First-principles data

At the hybrid DFT (HSE06) level, an arsenic interstitial (Asᵢ) in cubic ordered Ga₀.₂₅Al₀.₇₅P (P-43m) (ordered alloy) (remark: the guest may have taken a host atom's site) shows a d_min(As–P), q = +4 of 2.36 angstrom.